1. monoclinic BaGa₄Se₇ (BGSe) (Pc), Sb(Se) (site 7 of 7), 1 in 14: PBEsol (remark: doubtful) total magnetization of the cell 0.333 Bohr magnetons, maximum site-projected spin moment 0.063 Bohr magnetons
2. tetragonal ThOSe (thorium oxide selenide) (P4/nmm), As(Se), 1 in 8: r2SCAN total magnetization of the cell 1 Bohr magnetons, maximum site-projected spin moment 0.436 Bohr magnetons
3. cubic gadolinium sesquioxide, N(O), 1 in 24: PBEsol (remark: doubtful) total magnetization of the cell 111 Bohr magnetons, maximum site-projected spin moment 6.782 Bohr magnetons
4. trigonal Ga₂In₄As₅Sb (P3m1), neutral Sb(Ga) (next to 4 As), 36-atom cell: PBE (remark: doubtful) total magnetization of the cell 0.222 Bohr magnetons, maximum site-projected spin moment 0.030 Bohr magnetons
5. Ga3AlN4 (P-43m), neutral Ga vacancy, 32-atom cell: LDA total magnetization of the cell 3 Bohr magnetons, maximum site-projected spin moment 0.225 Bohr magnetons
6. elemental silicon-I, N(Si), 1 in 32: PBE total magnetization of the cell 0.926 Bohr magnetons, maximum site-projected spin moment 0.054 Bohr magnetons
7. Cd4ZnS3Se2 (R3m), Al substituting for Cd (site 2 of 4), 8.33% Al: PBEsol (remark: doubtful) total magnetization of the cell 0.274 Bohr magnetons, maximum site-projected spin moment 0.009 Bohr magnetons
8. orthorhombic ordered Hf₀.₂₅Zr₀.₇₅O₂ (Pmm2), Y(Zr) (site 2 of 2), 1 in 6: PBEsol (remark: doubtful) total magnetization of the cell 0.415 Bohr magnetons, maximum site-projected spin moment 0.066 Bohr magnetons